First-principles data

InAs (F-43m) with Si on 1.56% of the As sites (2.8×10²⁰ cm⁻³), periodic array of neutral dopants, at the undoped r2SCAN+rVV10 lattice, no spin-orbit coupling by DFT (r2SCAN) (remark: not checked against measurements) => energy difference between the valence band edge and the Fermi level (Ev − EF) 0.112 eV, height of the conduction-band minimum (CBM) above the Fermi energy 0.230 eV
Ga1 In1 O4 Zn1 in #10, silicon-nitrogen pair (Si(Ga)–N(O)), Ga and Zn ordered in rows, charge +1, spin 1/2, on the O site with 2 Ga and 2 Zn at a mean 2.03 Å, about C1 symmetry, nucleus: Ga with 4 O at 1.86 to 2.15 Å and 1 N at 1.99 Å, 1.99 Å from the atom with the most spin by r²SCAN on HSE06 geometries (remark: the isotropic part lacks core polarization; in a test radical the isotropic part was over 25% off the all-electron value) => isotropic hf interaction constant a of ⁶⁹Ga -103 MHz, Ga-69 dipolar hyperfine constant A_dip (A∥ = A_iso + 2A_dip) -2.00 MHz